C6N4 (Pm-3m, No. 221) was studied in r²SCAN+D3(BJ), where its bulk modulus equals 393 GPa.

Fe3Ni (P4/mmm, No. 123) was studied in MACE-MPA-0 (machine-learned potential), where its bulk modulus equals 184 GPa.

TaCl3Br (C2/m, No. 12) was studied in HSE06+D3(BJ), where its bulk modulus equals 20 GPa.

Within DFT-PBEsol, IrGe (Pnma, No. 62) is found to have a bulk modulus of 192 GPa.

Within MACE-MPA-0 (machine-learned potential), ZrPd5Ag2 (I4/mmm, No. 139) is found to have a bulk modulus of 128 GPa.

CoCu6 (R-3) was studied in PET-OMat-S (machine-learned potential), where its bulk modulus equals 150 GPa.

Within DFT-HSE06, TiWIr6 (P-6m2, No. 187) is found to have a bulk modulus of 370 GPa.

Within MACE-MPA-0 (machine-learned potential), Ta2P2SO (P-1, No. 2) is found to have a bulk modulus of 136 GPa.

YTiNi (Pnma, No. 62) (at the lattice parameters of ScTiNi) was studied in DFT-r2SCAN, where its bulk modulus equals 146 GPa.

Sr2AuCuP2 (P-6m2) was studied in HISS, where its bulk modulus equals 71 GPa.

PSiF7 (P-1, No. 2) was studied in rVV10, where its bulk modulus equals 11 GPa.

Within HSE06+D3(BJ), C14H20MnN2S10 (P-1, No. 2) is found to have a bulk modulus of 11 GPa.